formula  symmetry  method  calculated band gap [eV]
Pb2SnCl8  C2/m  DFT-HSE06  3.45
Ca2Ba5  C2/c  DFT-r2SCAN  0.00
RhPbKCl6  P-31c  r²SCAN+rVV10  1.91
C16H20Cl2FeMnN6O2  P-1  DFT-HSE06  4.69
CdTl2F8  C2/m  DFT-r2SCAN  2.36
C15H8ClFO2  P-1  DFT-HSE06  3.66
Ni12Mg2Si7  P-6  DFT-r2SCAN  0.00
C36H26S4  P-1  DFT-HSE06  1.33